- Ti2Mo2TeSe7, nanosheet: LDA (remark: doubtful) IP 5.64 eV
- BVS4 (I-4), Ti substituting for V, 1 in 5: PBEsol (remark: doubtful: the moment doesn't fit the electron count, so bands are partly filled on this k-mesh) total spin magnetic moment of the cell 0.779 Bohr magnetons, maximum local spin moment 0.038 Bohr magnetons
- TaIrSi (Pnma, #62), Fe_Ir defect, 1 in every 8 substituted: PBEsol density of states N(E) averaged over approximately E_F ± 0.4 eV 0.373 states/eV per atom
- TiVSiGe (Cm, #8): PBEsol formation energy -0.42 eV/atom
- Ti3InN4 (Pm-3m), neutral N vacancy (next to 2 In and 4 Ti), 32-atom cell, from the pure elements: PET-MAD-S 1.6 (machine-learned potential) energy of formation 1.44 eV
- PbSnSeTe(11-20) surface (R3m, #160), 6.6 Å thick: PET-OMAD-S (machine-learned potential) E_surf 0.48 J/m²
- SnPb3Te4 (Pm-3m, #221): r²SCAN+rVV10 isotropic shear modulus μ (Hill approximation) 28.15 GPa, Hill-averaged Young's modulus 69.97 GPa, highest Gamma-point phonon wavenumber of the calculated cell 82.12 cm⁻¹, isotropic Poisson ratio (VRH) 0.243, polycrystalline longitudinal sound velocity 3.275 km s⁻¹, polycrystalline shear wave velocity 1.908 km s⁻¹
- ordered TaW0.5Mo0.5 (Immm, #71): PBEsol lattice parameter a 3.202 angstrom, lattice constant b 4.587 angstrom, unit cell dimension c 8.955 angstrom, mass per unit volume 16.21 g cm⁻³, nearest-neighbor distance averaged over all atoms 2.746 angstrom, minimum interatomic distance 2.740 angstrom
- CrB(001) surface (Cmcm, #63), 7.3 Å thick: PBEsol (remark: doubtful) work function φ 4.68 eV; vs observed: CrB (Cmcm): work function = 3.02 eV (extrapolated to 0 K from linear high-temperature dependence)
- ordered Sn0.5Si0.5O2(010) surface (Cmmm, #65), 6.5 Å thick: r²SCAN E_vac − E_CBM 5.48 eV
- Ga3AlIn2Sb6 (Cm, #8): MACE-MPA-0 (machine-learned potential) bulk elastic modulus 38 GPa
- PdNiSi2 (P21), (100) surface, 13.4 Å film: PBEsol nearest-neighbor distance averaged over all atoms 2.358 angstrom, film thickness (nucleus to nucleus) 12.53 angstrom, minimum interatomic distance 2.304 angstrom
- Hf2Te3S3, Se substituting for S (next to 2 Hf and 2 Te) in a sheet, 16.7% Se: r²SCAN (remark: doubtful) work function φ 4.87 eV
- NiPtO4 (P2/m, #10): rev-vdW-DF2 mixing energy relative to NiO2 and PtO2 in the P-3m1 structure 21.44 meV atom⁻¹
- Ti2Nb2CN3 (I4/mmm, #139), Ta_Nb defect, 1 in every 8 substituted: PBEsol lattice parameter a 4.331 angstrom, unit cell dimension c 8.615 angstrom, mean dopant-site bond length (CN = 6) 2.148 angstrom, volume change per atom 0.017 %
- InAl5N6 (R3, #146), neutral v_Al defect (site 1 of 3), 24-atom supercell, referenced to the pure elements: r²SCAN energy of formation 9.12 eV
- Si3GeSn2(100) surface (Imm2, #44), 8.2 Å film with H-terminated surfaces: PBE E_surf with the bulk solid and H2 molecules as reference states 0.198 J/m²
- rutile VO2(100) surface, 9.1 Å thick: r²SCAN (remark: doubtful: it includes the strain energy of another functional's geometry) E_surf 0.74 J/m²
- Ti2MoSi6 (C222, #21): PBE density of states N(E) averaged over approximately E_F ± 0.4 eV 0.324 states/eV per atom
- BaCaW2O8 (I-4): PBEsol (remark: doubtful) hole eff. mass (directional harmonic avg.) 2.362 m₀
- RuFe(110) surface (Pm-3m, #221), 10.5 Å thick: LDA (VWN) net spin moment 1.49 μB/atom
- beta-brass (CuZn) (Pm-3m), (110) surface, 10.5 Å film: PBEsol+D3(BJ) (remark: doubtful: it includes the strain energy of another functional's geometry) E_surf 2.29 J/m²
- AlBAs2 (R3m, #160): LDA V/N 17.7 Å3/atom
- TaNbN (P31m, #157): PET-MAD-S 1.6 (machine-learned potential) isotropic shear modulus μ (Hill approximation) 101.3 GPa, Hill-averaged Young's modulus 264.9 GPa, C11 349.1 GPa, C12 142.0 GPa, C13 186.9 GPa, C33 331.2 GPa
- Pd2InAs(100) surface (Pmn21, #31), 5.3 Å thick: r²SCAN theoretical band gap E_g 0.00 eV
- Ruddlesden-Popper Sr2MnO4, neutral Mn_Sr defect, 28-atom supercell, referenced to the pure elements: r²SCAN energy of formation 3.95 eV
- K, (001)-cut slab, thickness t ≈ 8 Å: PBE theoretical band gap E_g 0.00 eV
- CaMgS2(10-10) surface (R-3m, #166), 5.6 Å thick: PBE E_surf 0.78 J/m²
- ordered In0.2Al0.8Sb (Cm, #8), Ge_Sb defect (site 2 of 5), 1 in every 15 substituted: r²SCAN theoretical maximum bandgap in the neighbourhood of the Fermi energy 1.220 eV, theoretical electronic gap between occupied and empty levels 0.000 eV
- WC-type MoN (P-6m2), (11-20) surface, 10.0 Å film: PBE work function φ 4.27 eV; vs observed: MoN (phase not stated): work function = 5.33 eV (capacitor top electrode material)
- Pt4Se3S3Te2, nanosheet: PBE (remark: doubtful: it includes the strain energy of another functional's geometry) formation energy -0.30 eV/atom
- Li5Al4 (P-3m1, #164): SevenNet-0 (machine-learned potential) C44 14.41 GPa